Computed values

Ag3VSe4 in P-43m, v_Ag[0] defect | r²SCAN with the RPA's correction | silver vacancy energy E_vac with the random-phase approximation (RPA) correction 0.74 eV